Calculated properties

We ran r2SCAN + Boltzmann transport with a constant mean free path on the Sr-Cu compound SrCu in P6_3/mmc (r2SCAN structure) (remark: not checked against measurements; without dispersion, so weakly bound layers or chains may lie too far apart) and found that its orbital MR (B ⊥ I, Bλ = 100 T nm, three-axis average) is 3.2 %, its orbital MR (B ⊥ I, Bλ = 1000 T nm, three-axis average) is 72 %, its orbital Δρ_∥/ρ_0 averaged over three axes at Bℓ = 100 T·nm is 1.1 % and its orbital Δρ_∥/ρ_0 averaged over three axes at Bℓ = 1000 T·nm is 22 %.